HSE06 run on Cu₂NiSn (P4/mmm) (remark: without LO-TO splitting) finished: highest-frequency Γ mode without LO–TO splitting = 212 1/cm